At the sX-LDA level, Ge1 O3 Ti1 in P4mm, #99 (in the GeZrO3 lattice) shows a calculated energy gap of 2.59 eV. According to LDA, Al3 As6 Ga2 In1 in R3, #146 has a mean atomic volume of 23.1 Å^3/atom.